Y3ONS2 [C2/m, No. 12], vacancy on the S sublattice (VS), 4i site at (0.22, 0, 0.15) by r2SCAN with HSE06 band edges (remark: further charges may be stable) -> transition level above valence band (+2/+1) 1.52 eV, transition level below conduction band (+2/+1) 1.72 eV, transition level above valence band (+1/0) 2.50 eV, transition level below conduction band (+1/0) 0.74 eV
zircon-type HfSiO4, vacancy-vacancy pair (VO–VSi) by PBE0 (remark: the host may rearrange around v_O–v_Si(+1); v_O–v_Si can rearrange into a lower defect) -> transition level above valence band (+1/-2) 2.93 eV
Bi(HSeO3)(SeO3) [Cc, No. 9], Sn at the Bi position (SnBi) by r2SCAN+rVV10 with HSE06 band edges -> transition level above valence band (+1/-1) 2.52 eV, transition level below conduction band (+1/-1) 2.36 eV
Ca5Si2N6 [C2/m], N on Si's site, site 4i at 0.35 0 0.93 by HSE06 (remark: further charges may be stable) -> transition level above valence band (+1/-1) 1.71 eV, transition level below conduction band (+1/-1) 2.01 eV, transition level above valence band (-1/-3) 2.58 eV, transition level below conduction band (-1/-3) 1.14 eV
Ag4CdSi2S7 [Cc], Cd vacancy by HSE06 (remark: further charges may be stable) -> transition level above valence band (-1/-2) 0.55 eV, transition level below conduction band (-1/-2) 1.83 eV
CaSe2O5 [Pbca, No. 61], F at the O position (FO), on the 8c site with fractional coordinates (0.1, 0.52, 0.18) by HSE06 (remark: further charges may be stable) -> transition level above valence band (+1/0) 2.31 eV, transition level below conduction band (+1/0) 2.59 eV, transition level above valence band (0/-1) 3.00 eV, transition level below conduction band (0/-1) 1.90 eV
Ca2P2S6 [P21/c], P vacancy by r2SCAN with HSE06 band edges -> transition level above valence band (+1/-1) 2.30 eV, transition level below conduction band (+1/-1) 1.93 eV, transition level above valence band (-1/-2) 2.95 eV, transition level below conduction band (-1/-2) 1.27 eV, transition level above valence band (-2/-3) 3.12 eV, transition level below conduction band (-2/-3) 1.10 eV
Pb3GeO5 [P21, No. 4], interstitial H atom (H_{i}) by r2SCAN with HSE06 band edges -> transition level above valence band (+1/-1) 2.63 eV, transition level below conduction band (+1/-1) 0.68 eV